Ba7SrSn8O16 [P1]; r²SCANh; enthalpy of formation: -2.2 eV atom⁻¹
Ga$_{4}$GeSb$_{2}$Te [I$\bar{4}$, tetragonal], (102) facet; r²SCAN+rVV10; surface formation energy: 0.7 J/m²
pyrochlore Y$_{2}$Pt$_{2}$O$_{7}$; r²SCAN+rVV10; compression modulus: 217 GPa
La$_{2}$Pd$_{5}$Au$_{12}$ [R$\bar{3}$m, rhombohedral], (01$\bar{1}$2) facet; the study of adsorption in HSE06+D4 (starting from r²SCAN's structures); ΔE_H* (HSE06+D4): -0.453 eV
Sr$_{3}$Ga$_{3}$SbSi$_{2}$O$_{14}$ [P321, trigonal]; DFT (r2SCAN); theoretical density: 4.80 g/cm^3; E$_{compound}$ − E$_{competing}$ phases: -40 meV per atom; cohesive energy per atom: 5.56 eV atom⁻¹
c-Zr$_{3}$N$_{4}$ [I$\bar{4}$3d, cubic], zinc in an interstitial position ($\mathrm{Zn_{i}}$); DFT (r2SCAN) (remark: may include the filling of a band); binding energy of an extra zinc atom to the host lattice: -6.71 eV; insertion voltage for a single Zn atom: -3.36 V
Cu$_{2}$SiSeS$_{2}$ [Imm2, orthorhombic]; hybrid DFT (HSE06); calculated band gap: 1.3 eV
monoclinic Ba$_{2}$MgSi$_{2}$O$_{7}$; hybrid DFT (HSE06); calculated band gap: 6.2 eV [experiment: Ba2MgSi2O7 (phase not stated): band gap 7.44 eV (approximate, host of Eu-doped phosphor, photoluminescence excitation)]